Calculated properties

Compound & System & Method & Remark & Transition level above valence band of In0.5Ga0.5As (+2/0) [eV] \\
\hline
regular As-As bond with added 2 H near the interface of Al2O3 on As-terminated In0.5Ga0.5As(001) & distance from interface 1 1.2 Å, within In₀.₅Ga₀.₅As, upper (001) face ending in As and adjoining Al₂O₃ & TASK & one site in one model; includes a wider rearrangement of the stack; the same calculation in HSE06 missed its lab check & 0.23 \\